With harmonic transition-state theory on r²SCAN+rVV10//rev-vdW-DF2, we obtain for the reaction CoH(PF3)4* → Co(PF3)4* + H* on Si-terminated CoSi2(111) precovered with 8.1 H per nm² (1.49 nm² cell) (remark: the same calculation in rev-vdW-DF2 missed its lab check on clean surfaces' barriers; the layer has a lower arrangement that the search missed; may be too fast, as any rise to the separated fragments isn't counted) a log10 of the forward rate constant in s⁻¹ at 200 °C of 8.8, a log10 of the forward rate constant in s⁻¹ at 300 °C of 9.6, a log10 of the forward rate constant in s⁻¹ at 400 °C of 10.1 and a base-10 logarithm of the reaction probability per incident gas molecule at 300 °C, if not blocked by the layer of -2.1. Calculations on the reaction SiH4* → SiH3* + H* on Ru/Si-terminated CsCl-type RuSi(110) precovered with 3.1 PF3 per nm² (0.97 nm² cell) with harmonic transition-state theory on RPBE//rev-vdW-DF2 yield a log10 of the forward rate constant in s⁻¹ at 200 °C of 10.2, a log10 of the forward rate constant in s⁻¹ at 300 °C of 10.7, a log10 of the forward rate constant in s⁻¹ at 400 °C of 11.1, a common logarithm of the rate constant of the back reaction in s⁻¹ per site, at 300 °C and unit coverages of 9.7 and a base-10 logarithm of the reaction probability per incident gas molecule at 300 °C, if not blocked by the layer of -1.7. With harmonic transition-state theory on optB88-vdW//rev-vdW-DF2, we obtain for the reaction cyclo[CH(CH3)CH2N(CH3)2SiHO]* → SiHOCH(CH2N(CH3)2)(CH3)* on Ni(111) (remark: the same calculation in rev-vdW-DF2 missed its lab check on barriers; only an estimate, as no saddle converged) a log10 of the forward rate constant in s⁻¹ at 200 °C of 9.2, a log10 of the forward rate constant in s⁻¹ at 300 °C of 9.8, a log10 of the forward rate constant in s⁻¹ at 400 °C of 10.3 and a log10 k$_{r}$ (s⁻¹) for the reverse reaction at 300 °C of 12.5. Calculations on the reaction Ru(Me-amd)2(CO)2* → Ru(CH3NC(CH3)NCH2)(Me-amd)(CO)2* + H* on Ru(0001) precovered with 4.4 C2H5 per nm² (1.59 nm² cell, Me-amd: N,N'-dimethylacetamidinate) with harmonic transition-state theory on RPBE//rev-vdW-DF2 (remark: the layer rearranges into a higher form than its reference, and a lower one may exist; the search may have missed a lower arrangement of the layer; may be too fast, as any rise to the separated fragments isn't counted; the reactant is unbound in this method, so this means little) yield a log10 of the forward rate constant in s⁻¹ at 200 °C of 9.4, a log10 of the forward rate constant in s⁻¹ at 300 °C of 10.0 and a log10 of the forward rate constant in s⁻¹ at 400 °C of 10.5. Calculations on the reaction Ir(C2H4)2(Cp)* → Ir(C2H4)2* + (Cp)* on Ir(211) precovered with 1.6 (Cp) per nm² (1.82 nm² cell) with harmonic transition-state theory on r²SCAN+rVV10//rev-vdW-DF2 (remark: the same calculation in rev-vdW-DF2 missed its lab check on clean surfaces' barriers; an adsorbate's ring lies on the surface, and has nearly left its metal; the barrier may be too high, as the path starts above the reactants' lowest state; the saddle has no imaginary mode on a rigid slab; may be too fast, as any rise to the separated fragments isn't counted) yield a log10 of the forward rate constant in s⁻¹ at 200 °C of 11.1, a log10 of the forward rate constant in s⁻¹ at 300 °C of 11.4 and a log10 of the forward rate constant in s⁻¹ at 400 °C of 11.7. Calculations on the reaction NiCp(NO)* + H* → Ni(NO)* + CpH* on Ni-terminated δ-Ni2Si(100) (axes b < a < c) with harmonic transition-state theory on r²SCAN+rVV10//rev-vdW-DF2 (remark: the same calculation in rev-vdW-DF2 missed its lab check on barriers; an adsorbate's ring lies on the surface, and has nearly left its metal; the saddle is only one stage's, and another may be higher; DFT didn't follow the whole path) yield a log10 of the forward rate constant in site⁻¹ s⁻¹ at 200 °C and unit coverages of 6.6, a log10 of the forward rate constant in site⁻¹ s⁻¹ at 300 °C and unit coverages of 7.6 and a log10 of the forward rate constant in site⁻¹ s⁻¹ at 400 °C and unit coverages of 8.4. Calculations on the reaction H2O* + O* → 2 OH* on Si-terminated HfSi(210) (axes b < c < a) with harmonic transition-state theory on rev-vdW-DF2 (remark: this method missed its lab check on barriers) yield a log10 of the forward rate constant in site⁻¹ s⁻¹ at 200 °C and unit coverages of 8.3, a log10 of the forward rate constant in site⁻¹ s⁻¹ at 300 °C and unit coverages of 9.0, a log10 of the forward rate constant in site⁻¹ s⁻¹ at 400 °C and unit coverages of 9.5 and a common logarithm of the rate constant of the back reaction in s⁻¹ per site, at 300 °C and unit coverages of 9.0. Calculations on the Rh(PF$_{3}$)(a) → Rh(a) + PF$_{3}$(a) step on the Rh(111) slab with a pre-existing P adlayer of 6.0 atoms per nm² (1.01 nm² cell) with harmonic transition-state theory on RPBE//rev-vdW-DF2 (remark: the barrier may be too high, as the path starts above the reactants' lowest state) yield a log10 of the forward rate constant in s⁻¹ at 200 °C of -2.3, a log10 of the forward rate constant in s⁻¹ at 300 °C of 0.2 and a log10 of the forward rate constant in s⁻¹ at 400 °C of 1.9.